Calculated properties

Q: What does RPBE give for the (001) surface of ScTaGe (P4/nmm)?
A: The adsorption energy of O by RPBE is -1.533 eV.

Q: What does RPBE give for the (10-11) surface plane of Co₃FeS₈ (#148) (slab: large)?
A: The adsorption energy of O by RPBE is 1.452 eV.

Q: What does RPBE give for the (310) surface plane of LiN₅Ti₄ (#87) (slab: large)?
A: The adsorption energy of O by RPBE is -0.04 eV.

Task: estimate the RPBE result for the (001) surface plane of BFe₅Si₂ (#140).
Answer: adsorption energy of O by RPBE -0.359 eV

Q: What does RPBE give for the (001) surface plane of Bi₂NiTi₄ (#140) (slab: large)?
A: The adsorption energy of O by RPBE is -2.058 eV.

Task: estimate the RPBE result for the (103) surface of YIrGe2 (Immm).
Answer: adsorption energy of O by RPBE -1.207 eV

Q: What does RPBE give for the (112) surface of BaPdSn3 (I4mm)?
A: The adsorption energy of O by RPBE is 0.21 eV, the adsorption energy of CO by RPBE is -0.71 eV and the adsorption energy of O less that of CO by RPBE is 0.92 eV.

Task: estimate the RPBE result for the (02-21) surface plane of Fe₃IrZr₂ (#166).
Answer: adsorption energy of O by RPBE -2.675 eV

Task: estimate the RPBE result for the (114) surface plane of In₃NbRh₄ (#139).
Answer: adsorption energy of O by RPBE -0.69 eV

Task: estimate the RPBE result for the (11-21) surface plane of CoSnZr (#189).
Answer: adsorption energy of O by RPBE -2.006 eV

Task: estimate the RPBE result for the (001) surface plane of C₄HfNb₄ (#87).
Answer: adsorption energy of O by RPBE -1.773 eV

Q: What does RPBE give for the (103) surface plane of Ge₂Rh₂Y (#139) (slab: large)?
A: The adsorption energy of O by RPBE is -1.037 eV.